Crystal; Case; Functional; Remark; Result
α-Ga₂O₃ (R-3c) doped with Sb on 6.25% of the Ga sites (2.6×10²¹ cm⁻³); periodic array of neutral dopants, at the undoped r2SCAN lattice, no spin-orbit coupling; LAK on r²SCAN geometries; not checked against measurements; "computed band center of the Sb s-derived in-gap state above the valence band edge 2.83 eV; computed onset of the Sb s impurity band in the band gap, measured from the valence band top 2.48 eV; computed E_top − E_VBM of the Sb s in-gap band 2.91 eV; occupation of the in-gap Sb s state 100 %; share on Sb of the Sb s level in the gap 36 %"
OH-terminated α-cristobalite SiO₂(101) with 4.9 single Si-OH groups per nm²; band of the torsion of OH bonded to Hf (one mode per cell) at the reacting site after the step Hf-O-H* + TiCl4 → Hf-O-TiCl3* + HCl (earlier: HfCl4 binds at O-H and loses Cl as HCl, then H2O replaces the grafted group's Cl with OH, releasing HCl (three times)), 1.6 nm² cell; r²SCAN+rVV10; "not checked against measurements; the product may have lower forms; less sure, as it couples to atoms that were held"; per-cell infrared absorption intensity for light polarized normal to the surface 14 km/mol
a-Na₂Si₂O₅; one H2 molecule, at one cell's lowest site, centred 2.32 Å from the nearest atom of the undisturbed glass, closest contact H to O 2.33 Å, at rest; r²SCAN+rVV10; a learned potential made the glass; "highest harmonic vibrational wavenumber of the guest in the rigid glass 4210 cm^-1; ω_harm of the guest (2nd highest mode, fixed host) 720 cm^-1; 3rd highest guest harmonic frequency in the frozen-host approximation 520 cm^-1; ω_harm of the guest (4th highest mode, fixed host) 390 cm^-1; ω_harm of the guest (5th highest mode, fixed host) 280 cm^-1; ω_harm of the guest (6th highest mode, fixed host) 130 cm^-1"
cubic SrTiO3 (Pm-3m) with Ta on 6.25% of the Ti sites (1.0×10²¹ cm⁻³); periodic array of neutral dopants, at the undoped r2SCAN lattice, no spin-orbit coupling; LAK on r²SCAN geometries; "not checked against measurements; forms that distort the whole host were lower"; "Fermi level position above the conduction band edge of the undoped host in the rigid-band approximation (RBA) at the same electron count 0.147 eV; N(EF) of the undoped host with rigid bands filled to the same electron concentration 1.3e+22 per eV per cm³"